compound  space group  functional  theoretical VBM–CBM gap [eV]
Pb4S2SeTe  No. 12  r²SCAN+SOC  0.21